{"compound": "GaPtRuTi", "space_group": "#119", "method": "r²SCAN", "11 component of the elastic stiffness tensor in Voigt notation [GPa]": 320, "12 component of the elastic stiffness tensor in Voigt notation [GPa]": 183, "13 component of the elastic stiffness tensor in Voigt notation [GPa]": 172, "33 component of the elastic stiffness tensor in Voigt notation [GPa]": 325, "44 component of the elastic stiffness tensor in Voigt notation [GPa]": 102, "66 component of the elastic stiffness tensor in Voigt notation [GPa]": 160}
{"compound": "Ca₂LaPt₂", "space_group": "#11", "method": "r²SCAN", "11 component of the elastic stiffness tensor in Voigt notation [GPa]": 79.8, "12 component of the elastic stiffness tensor in Voigt notation [GPa]": 46.2, "13 component of the elastic stiffness tensor in Voigt notation [GPa]": 32.8, "22 component of the elastic stiffness tensor in Voigt notation [GPa]": 76.2, "23 component of the elastic stiffness tensor in Voigt notation [GPa]": 40.6, "33 component of the elastic stiffness tensor in Voigt notation [GPa]": 86.7}
{"compound": "Ag₃F₆Sc", "space_group": "#182", "method": "r²SCAN", "remark": "elastically unstable", "11 component of the elastic stiffness tensor in Voigt notation [GPa]": 47.3, "12 component of the elastic stiffness tensor in Voigt notation [GPa]": 55.4, "13 component of the elastic stiffness tensor in Voigt notation [GPa]": 61.0, "33 component of the elastic stiffness tensor in Voigt notation [GPa]": 92.4, "44 component of the elastic stiffness tensor in Voigt notation [GPa]": 11.7}
{"compound": "LaPSe₄", "space_group": "#11", "method": "r2SCAN+rVV10", "46 component of the elastic stiffness tensor in Voigt notation [GPa]": 2.5}
{"compound": "F₅ScSn", "space_group": "#71", "method": "r²SCAN", "44 component of the elastic stiffness tensor in Voigt notation [GPa]": 3.8, "55 component of the elastic stiffness tensor in Voigt notation [GPa]": 5.2, "66 component of the elastic stiffness tensor in Voigt notation [GPa]": 27.2}
{"compound": "Ca3Zn4Ge2", "space_group": "C2/m", "method": "r²SCAN", "46 component of the elastic stiffness tensor in Voigt notation [GPa]": -9.8}
{"compound": "Ca₂CuO₈P₂", "space_group": "#2", "method": "r²SCAN", "44 component of the elastic stiffness tensor in Voigt notation [GPa]": 29.0, "55 component of the elastic stiffness tensor in Voigt notation [GPa]": 29.5, "66 component of the elastic stiffness tensor in Voigt notation [GPa]": 35.4, "14 component of the elastic stiffness tensor in Voigt notation [GPa]": -19.2, "15 component of the elastic stiffness tensor in Voigt notation [GPa]": 19.7, "16 component of the elastic stiffness tensor in Voigt notation [GPa]": -15.0}
{"compound": "CdHf", "space_group": "#129", "method": "r²SCAN", "11 component of the elastic stiffness tensor in Voigt notation [GPa]": 179, "12 component of the elastic stiffness tensor in Voigt notation [GPa]": 27.4, "13 component of the elastic stiffness tensor in Voigt notation [GPa]": 69.8, "33 component of the elastic stiffness tensor in Voigt notation [GPa]": 107, "44 component of the elastic stiffness tensor in Voigt notation [GPa]": 57.6, "66 component of the elastic stiffness tensor in Voigt notation [GPa]": 15.7}
{"compound": "tin(II) methylphosphonate", "space_group": "#14", "method": "r2SCAN+rVV10", "11 component of the elastic stiffness tensor in Voigt notation [GPa]": 52.2, "12 component of the elastic stiffness tensor in Voigt notation [GPa]": 7.6, "13 component of the elastic stiffness tensor in Voigt notation [GPa]": 17.6, "22 component of the elastic stiffness tensor in Voigt notation [GPa]": 23.0, "23 component of the elastic stiffness tensor in Voigt notation [GPa]": 10.0, "33 component of the elastic stiffness tensor in Voigt notation [GPa]": 31.8}
{"compound": "dicobalt phosphide", "space_group": "#6", "method": "r²SCAN", "11 component of the elastic stiffness tensor in Voigt notation [GPa]": 355, "12 component of the elastic stiffness tensor in Voigt notation [GPa]": 145, "13 component of the elastic stiffness tensor in Voigt notation [GPa]": 198, "22 component of the elastic stiffness tensor in Voigt notation [GPa]": 335, "23 component of the elastic stiffness tensor in Voigt notation [GPa]": 144, "33 component of the elastic stiffness tensor in Voigt notation [GPa]": 356}
{"compound": "C₇H₆FNO", "space_group": "#14", "method": "r2SCAN+rVV10", "46 component of the elastic stiffness tensor in Voigt notation [GPa]": 1.9}
{"compound": "B₂CaPd₆PtSr₂", "space_group": "#166", "method": "r²SCAN", "11 component of the elastic stiffness tensor in Voigt notation [GPa]": 193, "12 component of the elastic stiffness tensor in Voigt notation [GPa]": 85.1, "13 component of the elastic stiffness tensor in Voigt notation [GPa]": 60.7, "33 component of the elastic stiffness tensor in Voigt notation [GPa]": 196, "44 component of the elastic stiffness tensor in Voigt notation [GPa]": 36.0, "14 component of the elastic stiffness tensor in Voigt notation [GPa]": 7.0}
{"compound": "C₁₂H₁₁BrO₄", "space_group": "#2", "method": "r2SCAN+rVV10", "11 component of the elastic stiffness tensor in Voigt notation [GPa]": 28.1, "12 component of the elastic stiffness tensor in Voigt notation [GPa]": 10.9, "13 component of the elastic stiffness tensor in Voigt notation [GPa]": 10.8, "22 component of the elastic stiffness tensor in Voigt notation [GPa]": 20.5, "23 component of the elastic stiffness tensor in Voigt notation [GPa]": 9.3, "33 component of the elastic stiffness tensor in Voigt notation [GPa]": 18.6}
{"compound": "AsP₃S₂Sc₆", "space_group": "#12", "method": "r²SCAN", "44 component of the elastic stiffness tensor in Voigt notation [GPa]": 93.6, "55 component of the elastic stiffness tensor in Voigt notation [GPa]": 64.0, "66 component of the elastic stiffness tensor in Voigt notation [GPa]": 60.3, "15 component of the elastic stiffness tensor in Voigt notation [GPa]": 15.7, "25 component of the elastic stiffness tensor in Voigt notation [GPa]": -8.1, "35 component of the elastic stiffness tensor in Voigt notation [GPa]": -6.2}
{"compound": "Ru2RhPt", "space_group": "P4mm", "method": "r²SCAN", "11 component of the elastic stiffness tensor in Voigt notation [GPa]": 596, "12 component of the elastic stiffness tensor in Voigt notation [GPa]": 113, "13 component of the elastic stiffness tensor in Voigt notation [GPa]": 210, "33 component of the elastic stiffness tensor in Voigt notation [GPa]": 478, "44 component of the elastic stiffness tensor in Voigt notation [GPa]": 184, "66 component of the elastic stiffness tensor in Voigt notation [GPa]": 130}
{"compound": "silicon ditelluride", "space_group": "#72", "method": "r2SCAN+rVV10", "11 component of the elastic stiffness tensor in Voigt notation [GPa]": 17.6, "12 component of the elastic stiffness tensor in Voigt notation [GPa]": 9.9, "13 component of the elastic stiffness tensor in Voigt notation [GPa]": -1.2, "22 component of the elastic stiffness tensor in Voigt notation [GPa]": 16.4, "23 component of the elastic stiffness tensor in Voigt notation [GPa]": 5.5, "33 component of the elastic stiffness tensor in Voigt notation [GPa]": 71.6}